Computed values

Formula & Space group & Functional & Result \\
\hline
RhIr$_2$ & I4/mmm, no. 139 & r2SCAN & closest Ir–Ir contact distance 2.68 Å; closest Rh–Rh contact distance 2.71 Å \\
ordered Cs$_{1.5}$K$_{0.5}$RuO$_4$ & P$\bar{3}$m1, no. 164 & HSE06 & computed smallest valence-to-conduction band separation at the same k-point 2.67 eV \\
K$_3$Sc$_3$PaS$_8$ & R$\bar{3}$m, no. 166 & r2SCAN+rVV10 & magnetisation μ$_{0M}$ 0.031 T \\
ZrNiPdZn & F$\bar{4}$3m, no. 216 & r2SCAN & distance between the nearest nickel and zinc atoms 2.70 Å; distance between the nearest zirconium and nickel atoms 2.70 Å; distance between the nearest zirconium and palladium atoms 2.70 Å \\